Simulation summary

Sc8Al3InSe4 (space group R-3m) / PBEsol / volume: 20.8 Å3/atom
monoclinic KCuH₂ (space group C2/m) / PBEsol / computed direct band gap: 1.441 eV
orthorhombic WRh₂Co (space group Ama2), (100) face, t_film = 8.5 Å / HSE06 / computed band-gap energy: 0.00 eV
La3Pt4Ge2 (space group C2/m), (110) surface, 8.0 Å film / BEEF-vdW / E_vac − E_F: 3.57 eV
hexagonal MgYPd (space group P-62m), Mn_Mg center, on 1 of 9 sublattice sites / HSEsol / average DOS within approximately ±0.4 eV of the Fermi level: 0.625 states/eV per atom / spin polarisation near the Fermi level: -1.24 % / total spin moment per cell: 4.812 Bohr magnetons / largest atomic spin magnetic moment: 4.519 Bohr magnetons
trigonal Nb₃MoAl₂C₂ (space group P3m1), (11-20) face, t_film = 7.7 Å / r2SCAN / E_vac − E_F: 3.65 eV
tetragonal VW₂ (space group I4/mmm), (001) face, t_film = 13.9 Å / PET-OMat-S (machine-learned potential) / surface energy per unit area: 3.92 J/m²
hexagonal Ti₆GaSi (space group P-6m2), Ge_Si center, on 1 of 6 sublattice sites / GAM / substitutional energy: 0.66 eV
Y4HfC5 (space group I4/m) / PET-OMat-S (machine-learned potential) / heat of formation: -0.22 eV atom⁻¹
trigonal Ta₂NbSi₃C₆ (space group P3m1) / r2SCAN+SOC / average DOS within approximately ±0.4 eV of the Fermi level: 0.202 states/eV per atom
orthorhombic TiNbO₄ (space group Pmma), (100) face, t_film = 3.9 Å / N12 / E_vac − E_F: 3.73 eV
Nb4FeP (space group P4/mcc) / OFR2 / average DOS within approximately ±0.4 eV of the Fermi level: 0.952 states/eV per atom
trigonal barium cuprate (space group P3₁21), neutral Heᵢ center, supercell size: 36 atoms / PBEsol / average DOS within approximately ±0.4 eV of the Fermi level: 0.569 states/eV per atom
Ca6NiSb2 (space group P-62m), (10-10) surface, 21.4 Å film / LDA / computed band-gap energy: 0.00 eV
orthorhombic CuAgGa₄As₂Te₄ (space group C222) / PBEsol (remark: doubtful: it relaxed to a cell whose proportions differ from the given one's by over 8%) / computed band-gap energy: 0.00 eV
rhombohedral SrRhZnIn (space group R3m) / PET-OMAD-S (machine-learned potential) / elastic constant C44: 16.29 GPa / isotropic Poisson ratio (VRH): 0.339 / aggregate compressional wave velocity V_P: 3.407 km/s / shear sound speed (polycrystalline): 1.683 km/s / Debye temperature from elastic constants: 195.9 K
tetragonal V₄W₃Mn (space group P4/mmm), (110) face, t_film = 10.6 Å / HSE06 / computed band-gap energy: 0.00 eV
monoclinic strontium metavanadate (space group C2/m), (110) face, t_film = 10.0 Å / r2SCAN / mean nearest-neighbour distance: 1.774 Å / vertical distance between the film's topmost and bottommost nuclei: 8.809 Å / shortest nearest-neighbor distance: 1.634 Å
orthorhombic CaCu₂O₃ (space group Pmmn), H_O center (4-fold site), dopant: H, 16.7% / r2SCAN / unit-cell edge length a: 4.060 Å / b lattice parameter: 10.02 Å / lattice parameter c: 3.465 Å / average distance from the impurity site to the 2 nearest atoms: 1.634 Å / per-atom volume change ΔV/V_0: -3.695 %
NiAs-type niobium monosulfide (space group P6₃/mmc), (10-10) face, t_film = 11.3 Å / r2SCAN / surface energy per unit area: 0.86 J/m²
tetragonal Co₃PtAl₄ (space group P4/mmm) / SOGGA / average DOS within approximately ±0.4 eV of the Fermi level: 0.489 states/eV per atom
rhombohedral hafnium indium carbide (space group R3m), Nb_Hf center (site 1 of 2), on 1 of 14 sublattice sites / r2SCAN / average DOS within approximately ±0.4 eV of the Fermi level: 0.294 states/eV per atom
AgInSe2 (space group P3m1), (11-20) surface, 8.6 Å film / PET-OMat-S (machine-learned potential) / surface energy per unit area: 0.13 J/m²
rhombohedral CsRb₂Au₃As₂ (space group R-3m) / HSE06 / incompressibility: 19 GPa